| Formula | System | Method | Remark | Result |
|---|---|---|---|---|
| CH2CH* dissociation into CH2* and CH* on Rh(100) | - | harmonic transition-state theory on optB88-vdW//rev-vdW-DF2 | the same calculation in rev-vdW-DF2 missed its lab check on barriers | log10(kf/s⁻¹) at 200 °C 1.8; log10(kf/s⁻¹) at 300 °C 3.8; log10(kf/s⁻¹) at 400 °C 5.2; log10 of the reverse reaction rate per site in s⁻¹ at unit coverages and 300 °C 0.4 |
| conversion of adsorbed Ir(acac)3 into adsorbed Ir(CH3C(O)CC(CH3)O)(acac)2 plus adsorbed H on Ir(211) covered beforehand with 2.2 B per nm² | 1.82 nm² cell, acac: acetylacetonate | harmonic transition-state theory on rev-vdW-DF2 | this method missed its lab check on clean surfaces' barriers; may be too fast, as any rise to the separated fragments isn't counted | log10(kf/s⁻¹) at 200 °C 3.7; log10(kf/s⁻¹) at 300 °C 5.4; log10(kf/s⁻¹) at 400 °C 6.6; log10 of the probability of reaction per surface impingement from the gas at 300 °C 0.0 |
| HCOOH* → HCOO* + H* on EtCp-precovered Ru(10-15) (1.8 EtCp/nm²) | 1.69 nm² cell | harmonic transition-state theory on RPBE//rev-vdW-DF2 | an adsorbed state may be short-lived | log10(kf/s⁻¹) at 200 °C 11.1; log10(kf/s⁻¹) at 300 °C 11.6; log10(kf/s⁻¹) at 400 °C 11.9 |
| SiH3CH3* → SiH2CH3* + H* on Si-terminated C54-TiSi2(111) with preadsorbed CH3CH(CH3)O at 4.4 nm⁻² | 1.36 nm² cell | harmonic transition-state theory on RPBE//rev-vdW-DF2 | the surface itself rearranges; the layer rearranges into a lower form than its reference; an adsorbed state may be short-lived; the layer has a lower arrangement that the search missed; the saddle has no imaginary mode on a rigid slab; counts from the reactant's rearranged layer; the top may be too high, as its layer is in a higher form than the reactant's; the search may have missed a lower arrangement of the layer; may be too fast, as any rise to the separated fragments isn't counted; a reactant or product has no intact minimum; the reactant is unbound in this method, so this means little | log10(kf/s⁻¹) at 200 °C -13.0; log10(kf/s⁻¹) at 300 °C -9.1; log10(kf/s⁻¹) at 400 °C -6.3 |
| reaction AlH3(N(CH3)3)* → AlH2(N(CH3)3)* + H* on Al/Rh-terminated RhAl(110) precovered with 15.8 Rh per nm² | 1.01 nm² cell | harmonic transition-state theory on r²SCAN+rVV10//rev-vdW-DF2 | the same calculation in rev-vdW-DF2 missed its lab check on clean surfaces' barriers; an adsorbed state may be short-lived; it may split as it lands; may be too fast, as any rise to the separated fragments isn't counted | log10(kf/s⁻¹) at 200 °C 12.9; log10(kf/s⁻¹) at 300 °C 12.9; log10(kf/s⁻¹) at 400 °C 12.9 |
| SiHI(ads) → SiI(ads) + H(ads) on HfSi(210) (Si termination, b < c < a setting) | - | harmonic transition-state theory on r²SCAN+rVV10//rev-vdW-DF2 | the same calculation in rev-vdW-DF2 missed its lab check on barriers | log10(kf/s⁻¹) at 200 °C 7.6; log10(kf/s⁻¹) at 300 °C 8.6; log10(kf/s⁻¹) at 400 °C 9.3; log10 of the reverse reaction rate per site in s⁻¹ at unit coverages and 300 °C 11.0 |
| the reaction SiHCH3* → SiCH3* + H* on Ni/Si-terminated NiSi(010) (axes b < a < c) | - | harmonic transition-state theory on rev-vdW-DF2 | this method missed its lab check on barriers; no saddle was found on the path | log10(kf/s⁻¹) at 200 °C 12.0; log10(kf/s⁻¹) at 300 °C 12.3; log10(kf/s⁻¹) at 400 °C 12.5; log10 of the reverse reaction rate per site in s⁻¹ at unit coverages and 300 °C 10.2 |
| reaction chd* → cyclo[CH2CHCHCHCHCH]* + H* on Mo(110) precovered with 2.3 acac per nm² | 1.75 nm² cell, acac: acetylacetonate, chd: 1,3-cyclohexadiene | harmonic transition-state theory on rev-vdW-DF2 | this method missed its lab check on clean surfaces' barriers; the layer has a lower arrangement that the search missed; may be too fast, as any rise to the separated fragments isn't counted | log10(kf/s⁻¹) at 200 °C 11.7; log10(kf/s⁻¹) at 300 °C 11.9; log10(kf/s⁻¹) at 400 °C 12.1 |
| the reaction SiH3N(CH3)2* → SiH2N(CH3)2* + H* on Ni-terminated δ-Ni2Si(100) (axes b < a < c) precovered with 13.4 Si per nm² | 1.05 nm² cell | harmonic transition-state theory on RPBE//rev-vdW-DF2 | the surface itself rearranges; may be too fast, as any rise to the separated fragments isn't counted; the reactant is unbound in this method, so this means little | log10(kf/s⁻¹) at 200 °C 7.7; log10(kf/s⁻¹) at 300 °C 8.5; log10(kf/s⁻¹) at 400 °C 9.1 |
| cleavage of oxygen from surface-bound CH3O, with CH3 and O both staying adsorbed, on Ni2Al3(10-11) terminated by aluminum | - | harmonic transition-state theory on r²SCAN+rVV10//rev-vdW-DF2 | the same calculation in rev-vdW-DF2 missed its lab check on barriers | log10(kf/s⁻¹) at 200 °C -2.8; log10(kf/s⁻¹) at 300 °C 0.1; log10(kf/s⁻¹) at 400 °C 2.2; log10 of the reverse reaction rate per site in s⁻¹ at unit coverages and 300 °C -15.6 |
| the reaction Al(Cp)* → Al* + (Cp)* on Al/Cu-terminated θ-CuAl2(101) | - | harmonic transition-state theory on optB88-vdW//rev-vdW-DF2 | the same calculation in rev-vdW-DF2 missed its lab check on barriers | log10(kf/s⁻¹) at 200 °C 7.1; log10(kf/s⁻¹) at 300 °C 8.0; log10(kf/s⁻¹) at 400 °C 8.6; log10 of the reverse reaction rate per site in s⁻¹ at unit coverages and 300 °C 9.6; log10 of the probability of reaction per surface impingement from the gas at 300 °C 0.0 |
| cleavage of hydrogen from surface-bound SiH2F2, with SiHF2 and H both staying adsorbed, on Mo5Si3(110) terminated by silicon | - | harmonic transition-state theory on rev-vdW-DF2 | this method missed its lab check on barriers; the barrier may be too low, as DFT didn't follow the whole path; it probably has a faster way to split | log10(kf/s⁻¹) at 200 °C 12.4; log10(kf/s⁻¹) at 300 °C 12.4; log10(kf/s⁻¹) at 400 °C 12.4; log10 of the reverse reaction rate per site in s⁻¹ at unit coverages and 300 °C 6.4; log10 of the probability of reaction per surface impingement from the gas at 300 °C 0.0 |
| scission of surface-bound Co(CH2CHCH)(CO)3 into surface-bound Co(CO)3 and CH2CHCH on the Co/Si termination of CoSi2(110) | - | harmonic transition-state theory on rev-vdW-DF2 | this method missed its lab check on barriers; further bonds break past the saddle | log10(kf/s⁻¹) at 200 °C 11.4; log10(kf/s⁻¹) at 300 °C 11.8; log10(kf/s⁻¹) at 400 °C 12.0; log10 of the reverse reaction rate per site in s⁻¹ at unit coverages and 300 °C -0.3 |
| elementary step SiH2Cl2* → SiH2Cl* + Cl* on TaSi2(10-12) (Si termination) with CH3O pre-adsorbed at 7.9 per nm² | 1.53 nm² cell | harmonic transition-state theory on optB88-vdW//rev-vdW-DF2 | the same calculation in rev-vdW-DF2 missed its lab check on clean surfaces' barriers; the surface itself rearranges; the layer rearranges into a lower form than its reference; an adsorbed state may be short-lived; it may split as it lands; the layer has a lower arrangement that the search missed; the saddle has no imaginary mode on a rigid slab; counts from the reactant's rearranged layer; the top may be too high, as its layer is in a higher form than the reactant's; the search may have missed a lower arrangement of the layer; may include a further rebuilding of the surface; a lower path, on which other bonds change too, may exist; the barrier may be too low, as DFT didn't follow the whole path | log10(kf/s⁻¹) at 200 °C 0.7; log10(kf/s⁻¹) at 300 °C 2.4; log10(kf/s⁻¹) at 400 °C 3.6 |
| SiF2I2(ads) → SiF2I(ads) + I(ads) on hexagonal MoSi2(10-11) (Si termination) | - | harmonic transition-state theory on RPBE//rev-vdW-DF2 | the reactant is unbound in this method, so this means little | log10(kf/s⁻¹) at 200 °C 6.8; log10(kf/s⁻¹) at 300 °C 7.8; log10(kf/s⁻¹) at 400 °C 8.5 |
| reaction Si3H8* + Cl* → SiH3SiH2SiH2* + HCl* on Si-terminated PtSi(011) (axes b < a < c) precovered with 6.3 Cl per nm² | 1.58 nm² cell | harmonic transition-state theory on rev-vdW-DF2 | this method missed its lab check on clean surfaces' barriers; the layer rearranges into a higher form than its reference, and a lower one may exist | base-10 logarithm of the per-site forward rate constant in s⁻¹ at 200 °C and unit coverages -4.3; base-10 logarithm of the per-site forward rate constant in s⁻¹ at 300 °C and unit coverages -1.6; base-10 logarithm of the per-site forward rate constant in s⁻¹ at 400 °C and unit coverages 0.3 |
| the reaction CH3C(CH2)CH2* → tmm* + H* on Al/Ru-terminated RuAl(110) | tmm: trimethylenemethane | harmonic transition-state theory on r²SCAN+rVV10//rev-vdW-DF2 | the same calculation in rev-vdW-DF2 missed its lab check on barriers; a stray imaginary mode, so a lower structure may lie near; the slab's lower magnetic state isn't used | log10(kf/s⁻¹) at 200 °C 7.9; log10(kf/s⁻¹) at 300 °C 8.9; log10(kf/s⁻¹) at 400 °C 9.6; log10 of the reverse reaction rate per site in s⁻¹ at unit coverages and 300 °C 6.5 |
| reaction SiH3N(CH3)2* → N(CH3)2* + SiH3* on Si-terminated IrSi(011) (axes b < a < c) precovered with 3.8 N(CH3)2 per nm² | 1.57 nm² cell | harmonic transition-state theory on r²SCAN+rVV10//rev-vdW-DF2 | the same calculation in rev-vdW-DF2 missed its lab check on clean surfaces' barriers; the layer rearranges into a higher form than its reference, and a lower one may exist; it may split as it lands; only an estimate, as no saddle converged; may be too fast, as any rise to the separated fragments isn't counted | log10(kf/s⁻¹) at 200 °C 11.9; log10(kf/s⁻¹) at 300 °C 12.0; log10(kf/s⁻¹) at 400 °C 12.1 |
| the reaction SiClF3* → SiF3* + Cl* on Si/Ti-terminated Ti5Si3(0001) | - | harmonic transition-state theory on r²SCAN+rVV10//rev-vdW-DF2 | the same calculation in rev-vdW-DF2 missed its lab check on barriers; run without spin, with rev-vdW-DF2's change with spin added; the program warned about an electronic state | log10(kf/s⁻¹) at 200 °C 6.9; log10(kf/s⁻¹) at 300 °C 8.0; log10(kf/s⁻¹) at 400 °C 8.8; log10 of the reverse reaction rate per site in s⁻¹ at unit coverages and 300 °C -8.4; log10 of the probability of reaction per surface impingement from the gas at 300 °C 0.0 |
| SiH2I2* → SiHI2* + H* on Si-terminated Mo3Si(110) with 8.9 Si/nm² preadsorbed | 1.35 nm² cell | harmonic transition-state theory on r²SCAN+rVV10//rev-vdW-DF2 | the same calculation in rev-vdW-DF2 missed its lab check on clean surfaces' barriers; DFT didn't follow the whole path | log10(kf/s⁻¹) at 200 °C 10.1; log10(kf/s⁻¹) at 300 °C 10.4; log10(kf/s⁻¹) at 400 °C 10.6; log10 of the probability of reaction per surface impingement from the gas at 300 °C -1.1 |
| reaction AlH(N(CH3)2)* → Al(N(CH3)2)* + H* on Al-terminated D023-ZrAl3(110) | - | harmonic transition-state theory on optB88-vdW//rev-vdW-DF2 | the same calculation in rev-vdW-DF2 missed its lab check on barriers | log10(kf/s⁻¹) at 200 °C 6.2; log10(kf/s⁻¹) at 300 °C 7.4; log10(kf/s⁻¹) at 400 °C 8.3; log10 of the reverse reaction rate per site in s⁻¹ at unit coverages and 300 °C 10.8 |
| Si(CH3)3(N(C(CH3)(NCH3))(CH3))* → Si(CH3)2(N(C(CH3)(NCH3))(CH3))* + CH3* over Co(0001) | - | harmonic transition-state theory on RPBE//rev-vdW-DF2 | the reactant is unbound in this method, so this means little | log10(kf/s⁻¹) at 200 °C -0.3; log10(kf/s⁻¹) at 300 °C 1.8; log10(kf/s⁻¹) at 400 °C 3.3 |
| reaction Ti(CH2)(CH3)Cp2* → Ti(CH3)Cp2* + CH2* on Si-terminated TiSi(210) (axes b < c < a) | - | harmonic transition-state theory on rev-vdW-DF2 | this method missed its lab check on barriers | log10(kf/s⁻¹) at 200 °C 5.4; log10(kf/s⁻¹) at 300 °C 6.8; log10(kf/s⁻¹) at 400 °C 7.8; log10 of the reverse reaction rate per site in s⁻¹ at unit coverages and 300 °C 5.2 |
| reaction AlH3(N(CH3)3)* → AlH2(N(CH3)3)* + H* on Al/Ir-terminated IrAl(110) precovered with 2.9 PF3 per nm² | 1.02 nm² cell | harmonic transition-state theory on RPBE//rev-vdW-DF2 | a bond is so stretched that an adsorbate may be little more than its pieces; it may split as it lands; may be too fast, as any rise to the separated fragments isn't counted | log10(kf/s⁻¹) at 200 °C 10.3; log10(kf/s⁻¹) at 300 °C 10.8; log10(kf/s⁻¹) at 400 °C 11.1 |
| decomposition of surface-bound CH2CH to surface-bound C2H2 and H on Si-terminated ZrSi2(021) (c < a < b) | - | harmonic transition-state theory on r²SCAN+rVV10//rev-vdW-DF2 | the same calculation in rev-vdW-DF2 missed its lab check on barriers | log10(kf/s⁻¹) at 200 °C 4.1; log10(kf/s⁻¹) at 300 °C 5.6; log10(kf/s⁻¹) at 400 °C 6.6; log10 of the reverse reaction rate per site in s⁻¹ at unit coverages and 300 °C 4.9 |
| splitting of surface-bound Ni(CH2CHCH2)2 into adsorbed Ni(CH2CHCH2)(CH2CCH2) and one hydrogen adatom on the silicon-terminated (111) face of NiSi2 precovered with 15.6 nickel atoms per square nanometer | 1.15 nm² cell | harmonic transition-state theory on rev-vdW-DF2 | this method missed its lab check on clean surfaces' barriers; an adsorbed state may be short-lived; may be too fast, as any rise to the separated fragments isn't counted | log10(kf/s⁻¹) at 200 °C 4.8; log10(kf/s⁻¹) at 300 °C 6.2; log10(kf/s⁻¹) at 400 °C 7.2 |
| TaF* → Ta* + F* elementary step on the (110) facet of Al3Ta (Al termination, 9.3 C/nm² precoverage) | 1.4 nm² cell | harmonic transition-state theory on r²SCAN+rVV10//rev-vdW-DF2 | the same calculation in rev-vdW-DF2 missed its lab check on clean surfaces' barriers; the surface itself rearranges; the layer rearranges into a lower form than its reference; an adsorbed state may be short-lived; the layer has a lower arrangement that the search missed; the barrier may be too high, as the path starts above the reactants' lowest state; the saddle has no imaginary mode on a rigid slab; counts from the reactant's rearranged layer; the top may be too high, as its layer is in a higher form than the reactant's; the search may have missed a lower arrangement of the layer; may include a further rebuilding of the surface; the barrier may be too low, as DFT didn't follow the whole path | log10(kf/s⁻¹) at 200 °C -6.8; log10(kf/s⁻¹) at 300 °C -3.5; log10(kf/s⁻¹) at 400 °C -1.1 |
| the reaction HfBr2* + H* → HfBr* + HBr* on Hf/N-terminated HfN(100) | - | harmonic transition-state theory on optB88-vdW//rev-vdW-DF2 | the same calculation in rev-vdW-DF2 missed its lab check on barriers; a lower path, on which other bonds change too, may exist; freeing the products takes more than this barrier; a reactant or product has no intact minimum | base-10 logarithm of the per-site forward rate constant in s⁻¹ at 200 °C and unit coverages -23.8; base-10 logarithm of the per-site forward rate constant in s⁻¹ at 300 °C and unit coverages -17.3; base-10 logarithm of the per-site forward rate constant in s⁻¹ at 400 °C and unit coverages -12.7 |
| HI* → H* + I* elementary step on the (10-12) facet of NbSi2 (Si termination, 7.8 F/nm² precoverage) | 1.53 nm² cell | harmonic transition-state theory on rev-vdW-DF2 | this method missed its lab check on clean surfaces' barriers; the surface itself rearranges; the layer rearranges into a lower form than its reference; the layer has a lower arrangement that the search missed; the barrier may be too high, as the path starts above the reactants' lowest state; counts from the reactant's rearranged layer; the top may be too high, as its layer is in a higher form than the reactant's | log10(kf/s⁻¹) at 200 °C 5.2; log10(kf/s⁻¹) at 300 °C 6.6; log10(kf/s⁻¹) at 400 °C 7.5 |
| the reaction PtF6* + H* → PtF5* + HF* on Pt(111) | - | harmonic transition-state theory on optB88-vdW//rev-vdW-DF2 | the same calculation in rev-vdW-DF2 missed its lab check on barriers; the path may rise further; only an estimate, as no saddle converged | base-10 logarithm of the per-site forward rate constant in s⁻¹ at 200 °C and unit coverages 8.5; base-10 logarithm of the per-site forward rate constant in s⁻¹ at 300 °C and unit coverages 9.3; base-10 logarithm of the per-site forward rate constant in s⁻¹ at 400 °C and unit coverages 9.9; log10 of the reverse reaction rate per site in s⁻¹ at unit coverages and 300 °C 0.3 |
| bond scission step CHCCHCC* → CCCHCC* + H* on the Al/Co-terminated (110) facet of CoAl at an initial coverage of 3.3 I* per nm² | 0.91 nm² cell | harmonic transition-state theory on optB88-vdW//rev-vdW-DF2 | the same calculation in rev-vdW-DF2 missed its lab check on clean surfaces' barriers; the barrier may be too high, as the path starts above the reactants' lowest state | log10(kf/s⁻¹) at 200 °C 1.5; log10(kf/s⁻¹) at 300 °C 3.6; log10(kf/s⁻¹) at 400 °C 5.1; log10 of the reverse reaction rate per site in s⁻¹ at unit coverages and 300 °C 3.8 |